Simulation summary

AlBa<sub>3</sub>Sb<sub>3</sub> (space group Cmce) was studied in r2SCAN, where its average volume per atom equals 39 Å³/atom.
Within r2SCAN, B-type yttrium oxide is found to have a density ρ of 5.45 g/cm3 and a crystal binding energy relative to isolated atoms of 7.19 eV per atom. In experiments on Y2O3 (C2/m), the density is 5.43 g/cm³ (monoclinic). In experiments on Y2O3 (Ia-3), the cohesive energy is 6.92 eV per atom.